First-principles data

monoclinic TlScTe3 (P21/c, monoclinic) / DFT-r2SCAN / average volume per atom: 35.1 A^3/atom
tetragonal BaAg6As2 (P4/mmm, tetragonal) / DFT-r2SCAN / average volume per atom: 21.0 A^3/atom
orthorhombic Be3Si2B2O10 (Pbcn, orthorhombic) / DFT-r2SCAN / average volume per atom: 9.1 A^3/atom
monoclinic Na2Be2O3 (C2/m, monoclinic) / DFT-r2SCAN / average volume per atom: 9.5 A^3/atom
hexagonal NbMoC2 (P63/mmc, hexagonal) / DFT-r2SCAN / average volume per atom: 10.7 A^3/atom
monoclinic Be2Ga2O5 (P21, monoclinic) / DFT-r2SCAN / average volume per atom: 10.0 A^3/atom
NaNb2CS2 (P-3m1) / DFT-r2SCAN / average volume per atom: 15.6 A^3/atom
PtCdPb (F-43m) / DFT-r2SCAN / average volume per atom: 23.5 A^3/atom